First-principles data

Q: What does transition-state theory with Eckart tunneling on ωB97M-V//ωB97X-D3(BJ) give for the gas-phase protolysis Cu(P(CH3)3)Cp + HCOOH → Cu(P(CH3)3)(HCOO) + CpH (remark: this method missed its lab check on rates)?
A: The log10 of the high-pressure-limit rate constant (cm³ molecule⁻¹ s⁻¹) at 100 °C is -16.8, the log10 of the high-pressure-limit rate constant (cm³ molecule⁻¹ s⁻¹) at 200 °C is -16.2, the log10 of the high-pressure-limit rate constant (cm³ molecule⁻¹ s⁻¹) at 300 °C is -15.8 and the log10 of the high-pressure-limit rate constant (cm³ molecule⁻¹ s⁻¹) at 400 °C is -15.5.

Task: estimate the r2SCAN+rVV10 result for the reaction O-AlMe2* + tBuOH → O-AlMe(OtBu)* + CH4 (co-reactant's ligand exchange; following O-H* + AlMe3 → O-AlMe2* + CH4; the grafted Al is bonded to one O and one OH of the surface) on α-cristobalite SiO2(101) surface with 4.9 single silanol groups/nm² (1.63 nm² cell).
Answer: TS imaginary frequency (lower bound) 1171 cm^-1

Task: estimate the r2SCAN+rVV10 result for oxygen vacancy near the a-ZrO2/a-Al2O3 interface (5.2 Å into the amorphous Al2O3 from interface 1, total charge 0, reaction: the O vacancy + H2 → 2 H on its cations) (remark: one path at one site in one model; not checked against measurements).
Answer: relative energy of the initial state (zero: separated neutral site and H2 gas molecule) 0.60 eV, apparent reaction barrier measured from the isolated neutral site and gaseous H2 1.13 eV and final-state energy on the reaction path, measured from the unreacted neutral site and isolated H2 -0.91 eV

Q: What does r2SCAN on HSE06 geometries give for chlorine at the oxygen position neighboring calcium at the gallium position in beta-gallium(III) oxide (charge +2, spin 1, on the Ga site with 4 O at a mean 1.84 Å and the O site with 3 Ga at a mean 1.91 Å, about C1 symmetry, nucleus: Ga with 4 O at 1.81 to 1.89 Å, 1.89 Å from the atom with the most spin) (remark: the isotropic part lacks core polarization; in a test radical the isotropic part was over 25% off the all-electron value)?
A: The Fermi contact term for ⁶⁹Ga is -30.8 MHz and the Ga-69 dipolar hyperfine constant A_dip (A∥ = A_iso + 2A_dip) is -0.72 MHz.

Q: What does HSE06 on r2SCAN geometries give for F-43m GaP containing 7.7×10²⁰ cm⁻³ of S_P defects (3.12% of P sites) (periodic array of neutral dopants, at the undoped r2SCAN lattice, no spin-orbit coupling) (remark: not checked against measurements)?
A: The energy shift of the top of the valence band on doping, with the cores of the host atoms lined up is -0.068 eV, the unfolded spectral weight of the valence band maximum is 98 %, the S character at the top of the valence band is 1.4 %, the change in CBM energy due to doping, with the host atom cores as reference is -0.085 eV, the Bloch character retained by the conduction band edge is 83 % and the S share of the CB edge is 4.5 %.

Task: estimate the hybrid DFT (HSE06) result for the O interstitial near the interfaces of a Hf0.5Zr0.5O2/SiO2/Si(001) gate stack (0.1 Å into the Si from interface 4, the lower (001) face of Si against SiO2, bonded to 2 Si at charge 0, bonded to 2 Si at charge -2, Fermi level at the VBM of Si, against O2 molecules) (remark: one site in one model; the defect moves or rebonds away from this site; not checked against measurements).
Answer: ΔH_f (q = 0) -4.17 eV

Q: What does optB88-vdW on rev-vdW-DF2 geometries give for an ordered monolayer of the thiol C11H22S (R-SH → RS* + H*, R = undec-10-enyl, H* on a surface anion) on clean rutile TiO2 (110) surface (remark: this kind of calculation missed its lab check; sensitive to the slab's thickness; at one density or more, not every molecule is bonded to the surface; at one density or more, protons moved, so the layer isn't quite the equation's product)?
A: The surface coverage that minimizes the energy per molecule (out of 2.61, 3.49 and 5.23) is 2.61 molecules/nm².

Task: estimate the DFT (r2SCAN) result for cleavage through a sheet of Y on Ga sites in the (10-10) plane of GaN (space group P63mc) (wurtzite structure, 1.51 Y per nm² or 1 per 4 primitive cells of the plane, neutral cell, cut between atomic planes 1.84 Å apart, with Ga and N outermost on both sides) (remark: not checked against measurements).
Answer: relaxed ΔW_sep per Y atom (bulk-to-surface E_seg, negative if embrittling) -1.45 eV, relative shift of the relaxed separation work from the pure-crystal value -9.5 % and relaxed W_sep (total for the two surfaces) 3.36 J/m2

Task: estimate the hybrid DFT (HSE06) result for a phosphorus antisite on the gallium site in zincblende gallium phosphide (space group F-43m) (net spin 1 μB at charge +1 and 0 μB at charge 0).
Answer: (+/0) thermodynamic transition level above the valence band edge 1.23 eV and donor ionization energy (+/0) 1.03 eV

Task: estimate the ωB97M-V/SMD//B3LYP-D4 result for aqueous-phase scission of the titanium–oxygen bond in Ti(OH)3-OTi(OH)3 (a molecular model for TiO2) by the HF2⁻ ion (1 further explicit water, etchant at 1 mol/L, a path on which the metal first binds the new group) (remark: this method missed its lab check; includes the metal's uptake of water; the metal may hold too few waters; with so few waters the separated reactants lie too high, so the etchant seems too reactive; forms with a further bridge, which can be much lower, were left out).
Answer: electronic energy ΔE of the prereaction complex referenced to the free reactants -70.3 kJ mol⁻¹, electronic energy ΔE of the first TS (formation of the titanium-fluorine bond) with the isolated reactants as zero -63.5 kJ mol⁻¹, ΔE_elec of Int1 (incoming non-aqua ligand coordinated to the metal, bond not yet cleaved) relative to infinitely separated reactants -100.8 kJ mol⁻¹, electronic energy of transition state 2, where the titanium–fluorine bond forms, relative to infinitely separated reactants -103.6 kJ mol⁻¹, ΔE_el of INT2 vs. separated reactants (scissile bond intact, new non-aqua ligand on the metal) -137.4 kJ mol⁻¹ and electronic energy of the third transition state (Ti–O bond breaking) with respect to the separated reactants -101.2 kJ mol⁻¹

Task: estimate the r2SCAN ΔSCF result for Mg on Ga's site next to a vacancy of As in zinc-blende GaAs (space group F-43m) (charge +2, atom: Mg with 3 As at 2.49 Å, part of the defect) (remark: such values missed their lab check, which had only other elements; one k-point can split like atoms by about 0.3 eV; the frozen core may make Mg's shifts 10 to 20% too large).
Answer: Mg 2p core-level binding energy shift relative to substitutional Mg on the Ga site in charge state -1 1.44 eV, initial-state Mg 2p binding-energy shift with respect to the Mg_Ga defect with charge -1 1.39 eV and final-state relaxation contribution to the Mg 2p BE shift (reference: Mg on the Ga sublattice at charge -1) 0.05 eV

Q: What does DFT (r2SCAN) give for interstitial O in amorphous In-Ga oxide (In:Ga = 1:1) (at a site where it rests at charge 0 as a peroxide ion, with O bonded to Ga at 1.89 Å, In at 2.21 Å, and O bonded to In at 2.15 Å, Ga at 2.27 Å, In at 2.37 Å) (remark: a learned potential made the glass; not checked against measurements, and a related check on crystals missed; a single hole may be bound too weakly; one site in one model)?
A: The (0/−) thermodynamic transition level below the conduction band edge is 1.22 eV, the (−/2−) thermodynamic transition level below the conduction band edge is 0.91 eV, the acceptor ionization energy (0/−) is 0.30 eV and the (−/2−) thermodynamic transition level above the valence band edge is 0.61 eV.

Task: estimate the r2SCAN+rVV10 result for antipolar orthorhombic (Pbca) ZrO2 with N on 3.12% of the anion sites and H on 3.12% of the anion sites (stress-free, Zr32O60N2H2 cell).
Answer: ECN(H) 2.9 and mean bond length of hydrogen atoms 2.212 Å

Q: What does DFT (r2SCAN) give for a Ga atom (bonded to 4 O at 1.83 to 1.92 Å) in amorphous Ga-Zn oxide (Ga:Zn = 2:1) (defect-free, quenched sample 5) (remark: such values missed their lab check; a learned potential made the glass)?
A: The ⁷¹Ga quadrupolar coupling constant C_Q is -24.3 MHz and the asymmetry parameter of the nuclear quadrupole interaction is 0.86.

Task: estimate the hybrid DFT (HSE06) result for Zn on La's site in hexagonal La2O3 (space group P-3m1) (charge 0, spin 1/2, about Cs symmetry, nucleus: La with 7 O at 2.34 to 2.79 Å, 2.75 Å from the atom with the most spin, mean of 2 alike) (remark: a lower, rearranged state exists; the isotropic part lacks core polarization).
Answer: smallest-magnitude principal value of the ¹³⁹La hyperfine tensor -12.8 MHz, intermediate-magnitude principal value of the ¹³⁹La hyperfine tensor -14.2 MHz and lanthanum-139 principal hyperfine constant A_zz (largest in magnitude) -16.7 MHz

Task: estimate the ωB97M-V/SMD//B3LYP-D4 result for aqueous-phase Si–N bond scission by HF + H3O⁺ in the SiCN model cluster SiF3-NHCH3 (3 further explicit waters, etchant at 1 mol/L, its parts already together, associative path) (remark: this method missed its lab check; ωB97M-V's Si-N barriers are far below those from measured etch rates).
Answer: in vacuo electronic energy contribution to the free energy of activation at 25 °C 112.4 kJ mol⁻¹, continuum solvation contribution to the Gibbs energy of activation at 25 °C -33.3 kJ mol⁻¹, zero-point correction to the Gibbs free energy barrier at 25 °C -3.5 kJ mol⁻¹, thermal enthalpy part of the Gibbs energy barrier at 25 °C 1.3 kJ mol⁻¹ and contribution of the entropy of activation to ΔG‡ at 25 °C (−TΔS‡) -4.2 kJ mol⁻¹

Task: estimate the DFT (r2SCAN) result for the Ru_Cu + C_i defect complex in copper dialuminide (CuAl2) (space group I4/mcm) (θ phase structure, 96-site supercell, 3.92 Å apart, sharing 1 host neighbour, C beside 4 Al).
Answer: nearest C–Al separation 1.95 Å

Task: estimate the r2SCAN+rVV10//rev-vdW-DF2 result for the N(CH3)2 ligand dissociation Ti(N(CH3)2)4* → Ti(N(CH3)2)3* + N(CH3)2* on the Si-terminated (111) surface of C54 TiSi2 at an I precoverage of 5.5 nm⁻² (1.82 nm² cell) (remark: the same calculation in rev-vdW-DF2 missed its lab check on clean surfaces' barriers; the barrier may be too high, as the path starts above the reactants' lowest state; the layer rearranges into a higher form than its reference, and a lower one may exist).
Answer: activation energy from the adsorbed reactant 0.31 eV

Q: What does hybrid DFT (HSE06) give for lithium at the barium position in tetragonal BTO (space group P4mm) (remark: the perfect host is probably unstable at 0 K; not checked against measurements)?
A: The most positive thermodynamically stable charge state is 1 e and the lowest charge state that is stable is -1 e.

Task: estimate the hybrid DFT (HSE06) result for hydrogen in an interstitial position neighboring a vacant oxygen site in HZO (HfZrO4) (space group Pc) (on the O site with 2 Hf + 2 Zr neighbours at a mean 2.19 Å, net spin 1 μB at charge 0 and 0 μB at charge -1, in a metastable form at charge 0) (remark: one charge is never the lowest (negative U); the host also self-traps holes; such energies were too low in their lab check).
Answer: vertical luminescence energy for valence-band hole capture, initial defect charge -1 3.68 eV

Task: estimate the DFT-PBEsol result for beryllium (Be) (space group P63/mmc) (in tension along [10-10], other stresses relaxed) (remark: not checked against measurements).
Answer: nominal tensile strain at the stress maximum 20 %

Q: What does DFT (r2SCAN) give for a Zn atom (bonded to 4 O at 1.91 to 2.18 Å) in amorphous Ga-Zn oxide (Ga:Zn = 1:5) (defect-free, quenched sample 4) (remark: such values missed their lab check; a learned potential made the glass; the sign means little, as η is near 1)?
A: The QCC C_Q for Zn-67 is 24.5 MHz and the asymmetry parameter of the nuclear quadrupole interaction is 0.98.

Q: What does rev-vdW-DF2 give for the band of the antisymmetric N-H stretch of NH2 bonded to two Rh (2 modes per cell) at the reacting site after the step N2H4 → NH2* + NH2* (N2H4 dissociates at its N-N bond) on Rh(111) (clean) (1.0 nm² cell) (remark: not checked against measurements; the product may have lower forms)?
A: The IR intensity per cell with the field normal to the surface is 0.0 km/mol.

Q: What does DFT (r2SCAN) give for an O atom (bonded to 1 In and 2 Ga; 3.90 Å from the defect) at an O vacancy with one H 3.5 Å away (charge -1; as H on metal; the missing O was bonded to 1 In and 3 Zn; the metals nearest to the vacant site are In at 1.6 Å, In at 1.8 Å, Zn at 2.0 Å, Zn at 3.6 Å and In at 3.9 Å) in a-InGaZnO4 cooled at a rate of 270 × 10¹² K/s (remark: not checked against measurements; a learned potential made the glass; metals trap two of the electrons, and in HSE06 such forms are almost never as stable as charge +1; includes a lasting rearrangement of the glass; without the cell's charged background, about 0.2 eV higher per unit of positive charge; with the core hole its sign may differ)?
A: The initial-state chemical shift of the O 1s binding energy from its mean in the defect-free film is 0.31 eV and the ΔE_B(O 1s, initial state) with respect to the same site in the defect-free cell is 0.16 eV.